Computed values

Formula, Space group, System, Functional, Remark, Result
In2GaSb2As, "Cm, No. 8", -, PET-MAD-S 1.6 (machine-learned potential), -, energy of formation -0.27 eV/atom
TiTaSiGe, "Pmmm, No. 47", +0.75% (001) biaxial strain, DFT (LDA), -, density of states within about 0.2 eV of the Fermi level 0.484 states/eV per atom
Ti2ZrMoGe4, C2/m, -, MACE-MPA-0 (machine-learned potential), -, shear modulus (Hill average) 44.99 GPa; Young's modulus (Hill average) 119.5 GPa; Poisson's ratio (Hill average) 0.328; longitudinal speed of sound in a polycrystal 5.108 km/s; transverse speed of sound in a polycrystal 2.584 km/s; elastic Debye temperature 331.1 K
LuIn2GaO6, "R3, No. 146", -, vdW-DF-cx, doubtful: it includes the strain energy of another functional's geometry, energy of formation -2.25 eV/atom